DFT results

* B1 HfN, under biaxial strain of +1% in the (001) plane: DFT-LDA electronic DOS in a window of about ±0.2 eV centered on the Fermi energy 0.298 states/eV per atom, average band velocity magnitude at EF 10.99 10⁵ m/s, E_strained − E_unstrained 5.051 meV/atom, mean in-plane normal stress in the tension-positive convention 7.253 GPa
* Co₂Pt₃PdSi₃ (cobalt platinum palladium silicide) (Amm2): BLYP volume per atom 14.8 Å³ per atom
* PtPdSe₂S₂ (P2₁/c): DFT (PBE) (remark: doubtful: it relaxed to a cell whose proportions differ from the given one's by over 8%) electron effective mass 0.73 mₑ
* Zn2SSe (P-4m2): PBEsol+D3(BJ) theoretical smallest direct gap 1.674 eV
* Au-Ga compound Au₂Ga (P6₃/mmc): SCAN electronic DOS in a window of about ±0.2 eV centered on the Fermi energy 0.294 states/eV per atom
* Hf₂ZrNbO₈ (hafnium zirconium niobium oxide) (P4̄m2), under biaxial strain of +2.4% in the (001) plane: r2SCAN meta-GGA (remark: doubtful: the average over energy may be far from the value at the Fermi level itself, and can even change the other way) electronic DOS in a window of about ±0.4 eV centered on the Fermi energy 0.249 states/eV per atom
* Ga2Al2AsP3 (Fmm2): PET-OMat-S (machine-learned potential) E_form -0.49 eV per atom
* Na₃VO₄ (sodium vanadium oxide) (I4̄2m): r2SCAN+D3(BJ)-ATM (remark: doubtful: it includes the strain energy of another functional's geometry) E_form -2.34 eV per atom [measured: Na3VO4 (phase not stated): formation enthalpy -420.2 kcal/mol (298 K)]
* CuGaAl (Fmmm): DFT (PBEsol) first-shell Ga bond distance (max.) 3.231 angstrom
* Sn5MgO6 (P4mm), +1.5% biaxial strain in the (001) plane: DFT-LDA hole conductivity effective mass (directional harmonic mean) 1.668 mₑ, E_strained − E_unstrained 3.978 meV/atom, mean in-plane normal stress in the tension-positive convention 2.508 GPa
* Mg3Sb2 (P-3m1): PBEsol+D3(BJ) wavenumber of the lowest-lying optical phonon at the Brillouin zone centre (negative if imaginary) 81.07 cm-1
* Nb₃V₂CN₄ (R3̄m): DFT (PBE) (remark: doubtful: it includes the strain energy of another functional's geometry) E_form -0.84 eV per atom
* Ge₂CO₂ (I4̄m2), (001) in-plane biaxial strain of -3%, no out-of-plane cell relaxation: PBE+D3(BJ) static εr 9.0
* Al₃P₂As (Imm2): PET-OMat-S (machine-learned potential) polycrystalline shear modulus in the Voigt-Reuss-Hill approximation 44.05 GPa, aggregate Young's modulus Y (VRH) 111.0 GPa
* PtPdSi2 (Pmc21): DFT (PBEsol) electronic DOS in a window of about ±0.2 eV centered on the Fermi energy 0.255 states/eV per atom
* Eu₃InO (europium indium oxide) (Pm3̄m): DFT (PBE) theoretical Eg 0.00 eV